DFT results

IrNdAs (I4_1md) was studied in SevenNet-l3i5 (machine-learned potential), where its elastic constant C44 equals 17.07 GPa, its Hill-averaged Poisson ratio equals 0.419, its vL (polycrystal) equals 3.705 km/s, its polycrystalline shear wave velocity equals 1.379 km/s and its θD from elastic constants equals 167.0 K. Sc3Ga (Pm-3m) was studied in PBEsol, where its elastic constant C44 equals 47.76 GPa, its Hill-averaged Poisson ratio equals 0.253, its vL (polycrystal) equals 5.428 km/s, its polycrystalline shear wave velocity equals 3.119 km/s and its θD from elastic constants equals 378.9 K. Within MACE-MPA-0 (machine-learned potential), Sn3NiRh4Sr2 (P-4m2) is found to have an elastic constant C44 of 18.68 GPa, a Hill-averaged Poisson ratio of 0.389, a vL (polycrystal) of 3.674 km/s, a polycrystalline shear wave velocity of 1.565 km/s and a θD from elastic constants of 189.4 K. Mo2Pb2NO5 (P4/mmm) was studied in MACE-MPA-0 (machine-learned potential), where its elastic constant C44 equals 50.14 GPa, its Hill-averaged Poisson ratio equals 0.367, its vL (polycrystal) equals 5.068 km/s, its polycrystalline shear wave velocity equals 2.322 km/s and its θD from elastic constants equals 325.4 K. Within EAM (force field), Ti5Co4Al (P4/mmm) (remark: doubtful: it relaxed to a cell whose proportions differ from the given one's by over 8%) is found to have an elastic constant C44 of 70.73 GPa, a Hill-averaged Poisson ratio of 0.352, a vL (polycrystal) of 5.506 km/s, a polycrystalline shear wave velocity of 2.627 km/s and a θD from elastic constants of 358.3 K. Within PBEsol, CdHgZnTe3 (P3m1) is found to have an elastic constant C44 of 14.19 GPa, a Hill-averaged Poisson ratio of 0.336, a vL (polycrystal) of 3.155 km/s, a polycrystalline shear wave velocity of 1.567 km/s and a θD from elastic constants of 164.6 K. CrFe3 (Pm-3n) was studied in PBEsol (remark: doubtful), where its elastic constant C44 equals 86.31 GPa, its maximum local spin moment equals 2.104 Bohr magnetons, its Hill-averaged Poisson ratio equals 0.258, its vL (polycrystal) equals 6.603 km/s, its polycrystalline shear wave velocity equals 3.773 km/s and its θD from elastic constants equals 560.3 K. Within CHGNet 0.3.0 (machine-learned potential), SrNi4O8 (R-3m) is found to have an elastic constant C44 of 7.70 GPa, a Hill-averaged Poisson ratio of 0.396, a vL (polycrystal) of 3.754 km/s, a polycrystalline shear wave velocity of 1.558 km/s and a θD from elastic constants of 222.9 K. RbBrF2 (R-3m) was studied in PBEsol, where its elastic constant C44 equals -1.09 GPa. Sr (Im-3m) was studied in r2SCAN+rVV10, where its elastic constant C44 equals 10.83 GPa and its Hill-averaged Poisson ratio equals 0.321. Measurements on Sr (fcc, Fm-3m) find a Poisson's ratio of 0.28 (polycrystal). Within PET-OMat-S (machine-learned potential), YMnCoGe2 (I-4m2) is found to have an elastic constant C44 of 58.66 GPa, a Hill-averaged Poisson ratio of 0.294, a vL (polycrystal) of 5.090 km/s, a polycrystalline shear wave velocity of 2.751 km/s and a θD from elastic constants of 358.4 K. Pt2PdFe2Mn (P4mm) (on the lattice of MnFe2PdNi2) was studied in MACE-MPA-0 (machine-learned potential), where its elastic constant C44 equals 180.4 GPa, its Hill-averaged Poisson ratio equals 0.316, its vL (polycrystal) equals 5.818 km/s, its polycrystalline shear wave velocity equals 3.018 km/s and its θD from elastic constants equals 431.1 K.